Calculated properties

PBEsol ΔSCF on r²SCAN+rVV10 geometries run on bare a-InGaZnO4, N atom (bonded to 2 C and Ti, and to Ga of the surface) of intact adsorbed Ti(NMe2)4, 0.86 nm⁻² coverage (remark: not checked against measurements; one small patch, and a learned potential made the glass; at best metastable, as a reacted form is lower) finished: N 1s photoemission binding-energy shift ΔE_b from the N site bonded to 2 C and Ti in an isolated TDMAT molecule = 1.14 eV
r²SCAN+rVV10 run on amorphous Al2O3 with 7.2 OH per nm², Mo atom (bonded to 4 N) of intact adsorbed Mo(NMe2)4, coverage 0.90 per nm² (remark: one small patch, and a learned potential made the glass; the surface is metastable, as it has a lower form; at best metastable, as a reacted form is lower) finished: shortest Mo–N bond = 1.91 Å, maximum Mo–N bond length = 2.18 Å, vertical offset Δz from the highest non-H atom of the pre-adsorption surface = 1.3 Å
DFT (r2SCAN) run on zinc telluride (space group F-43m, cubic), 90° Shockley partials, b = 1/6⟨112⟩, ξ ∥ ⟨110⟩, (111) glide plane, most favourable core geometry identified, periodic array of dipoles with cores spaced 20 Å (remark: not checked against measurements; the cell has little or no gap, so it may not be converged) finished: average dislocation core energy of the Te-core and Zn-core dislocations, core cutoff radius b = 0.194 eV/Å, average line energy of the Te- and Zn-terminated dislocation cores, sum of core, elastic strain and fault terms = 0.433 eV/Å
r²SCAN+rVV10 run on monolayer MoS2 with 1.4 × 10¹⁴ cm⁻² of adsorbed hydrogen, 1.40 nm² surface cell finished: vacuum level shift relative to the unmodified surface, referenced to the electrostatic potential deep in the slab = -0.33 eV
rev-vdW-DF2 run on cyclo[CCCH2CHCHCCHCH]* + * → cyclo[CCCHCHCCHCHCH]* + H* over Rh(111) (remark: this method missed its lab check) finished: activation barrier relative to the adsorbed reactant = 0.69 eV
transition-state theory on r²SCAN+rVV10 run on clean (111) surface of copper, reaction Hf(NMe2)4 → Hf(NMe2)3* + NMe2* (Hf(NMe2)4 = tetrakis(dimethylamido)hafnium) at a full inhibitor layer of acetic acid (bound by AcOH → C2H3O2* + ½ H2; 6.7 per nm²), less one molecule per cell,, cell footprint 1.48 nm², gas pressure set to 10 Pa (remark: not checked against measurements; the inhibitors move aside, over an unknown barrier; the product can fall back, so it assumes a further step that takes 1 s; with estimated vibrations) finished: log10 of the net turnover frequency in s⁻¹ at 150 °C, neglecting competing reactions = -13.7, log10 of the net turnover frequency in s⁻¹ at 250 °C, neglecting competing reactions = -14.6, log10 of the net turnover frequency in s⁻¹ at 350 °C, neglecting competing reactions = -15.2
hybrid DFT (HSE06) run on monoclinic hafnium oxide (space group P21/c, monoclinic), copper dopant on a hafnium site, charge 0, spin 1/2, about C1 symmetry, nucleus: Hf with 7 O at 2.04 to 2.24 Å, 2.09 Å from the atom with the most spin (remark: hardly checked against measurements for such a metal; a lower, rearranged state exists; the isotropic part lacks core polarization) finished: isotropic hyperfine coupling constant of ¹⁷⁷Hf = -20.3 MHz, dipolar ¹⁷⁷Hf hyperfine coupling constant T (A∥ = a_iso + 2T) = -0.79 MHz
r²SCAN ΔSCF on r²SCAN+rVV10 geometries run on Si(100)-(2×1), with one H on each dimer atom, C atom (in C2H6Ga; bonded to 3 H and Ga; one of 2 alike) of the adsorbed product of the step Si-H* + GaMe3 → Si-GaMe2* + CH4, coverage 0.85 per nm² (remark: not checked against measurements; the product may have lower forms) finished: chemical shift ΔE_b of the C 1s core level relative to C with 3 H and one Ga as bonded neighbours in an isolated Ga(CH3)3 molecule = -1.01 eV, initial-state part of the C 1s shift (relative to C bonded to 3 H and Ga in gaseous GaMe3) = 0.52 eV, final-state (screening) part of the C 1s shift (relative to C bonded to 3 H and Ga in gaseous GaMe3) = -1.53 eV
DFT (r2SCAN) run on self-trapped holes (a peroxide at charge +2) in amorphous In-Ga-Zn oxide (In:Ga:Zn = 10:1:1), on atoms within a few Å of an O site at the top of the valence band, originally bonded to Ga at 1.89 Å, In at 2.10 Å, In at 2.25 Å, In at 2.38 Å (remark: a learned potential made the glass; not checked against measurements, and a related check on crystals missed; a single hole may be bound too weakly; one site in one model; the holes would rather be in the valence band) finished: charge-state transition level (+1/0) under the CBM = 1.22 eV, charge-state transition level (+1/0) referenced to the VBM = -0.09 eV
HSE06-D3//r²SCAN+rVV10 run on COS on H-terminated Si0.5Ge0.5(100)-(2×1), with one H per dimer atom, not dissociated, surface concentration 0.82E14 cm-2 (remark: not checked against measurements; one random arrangement of the alloy) finished: E_ads (negative for stable adsorption) = -0.30 eV
transition-state theory on HSE06-D3(BJ) on r²SCAN+rVV10 geometries run on one NO molecule on unsupported monolayer h-BN containing a four-vacancy cluster (one N site and its three first neighbors) with substitutional O at its 6 edge sites (remark: not checked against measurements; a lower site may be missing; rough, by a factor of ten or more; no tunnelling) finished: common logarithm of the passage rate in s⁻¹ through one opening from gas at 1 bar and 25 °C = -6.7, common logarithm of the passage rate in s⁻¹ through one opening from gas at 1 bar and 400 °C = -0.4
harmonic transition-state theory on r²SCAN+rVV10//rev-vdW-DF2 run on the reaction Ru(Me-amd)* + H* → Ru* + HMe-amd* on Ru(10-15), HMe-amd: N,N'-dimethylacetamidine, Me-amd: N,N'-dimethylacetamidinate (remark: the same calculation in rev-vdW-DF2 missed its lab check on barriers; the saddle is only one stage's, and another may be higher; DFT didn't follow the whole path) finished: log₁₀(k_1/s⁻¹), forward step, per site with θ = 1 for each adsorbed reactant, T = 200 °C = -6.1, log₁₀(k_1/s⁻¹), forward step, per site with θ = 1 for each adsorbed reactant, T = 300 °C = -3.0, log₁₀(k_1/s⁻¹), forward step, per site with θ = 1 for each adsorbed reactant, T = 400 °C = -0.8, log10 of the reverse reaction rate per site in s⁻¹ at unit coverages and 300 °C = 2.1